Calculated properties

## HgCd3Se4 in I-42m, #121
r2SCAN0 results
calculated band gap E_g: 1.9 eV

## La2SeSCl2 in Pmn21, #31
evGW0@PBEsol results
calculated band gap E_g: 3.1 eV

## Si2AsN3 in P21, #4
GW (G₀W₀@r2SCAN) results
calculated band gap E_g: 2.9 eV

## MgZn2Hg3S5Se in Cm
HSE06 results
calculated band gap E_g: 1.4 eV

## ScGa3O6 in R-3, #148
WC results
calculated band gap E_g: 2.6 eV

## α-SnS in Pnma, -2.25% uniaxial strain along [010]
B3PW91 results
calculated band gap E_g: 1.8 eV
experiment: unstrained SnS (Pnma): band gap = 1.1 eV

## H4NF-III
HSE06 results
calculated band gap E_g: 8.8 eV

## litharge (PbO)
evGW0@r2SCAN results
calculated band gap E_g: 2.1 eV
experiment: band gap = 1.9 eV (tetragonal, indirect)